Computed values

According to DFT-LDA, a nanosheet of palladium phosphide sulfide [No. 60] (1 layer) has an ionisation energy of 6.08 eV.
At the DFT (PBEsol) level, a neutral Ta vacancy (11-fold site) in Ta5Ni4P4 [P-1] (26-atom cell, from the pure elements) shows a ΔE_f of 2.41 eV.